DFT results

TlInClBr [P4mm], +1% uniaxial strain along [001] / PET-OMat-S (machine-learned potential) / E(ε) − E(0): 0.131 meV per atom / uniaxial stress σ (positive in tension): 0.138 GPa
Hg2MnS3 [I-4m2, no. 119] / GGA-PBEsol / length of lattice vector a: 4.030 Å / lattice constant c: 17.19 Å / D_calc: 6.569 g cm⁻³ / average nearest-neighbor distance: 2.442 Å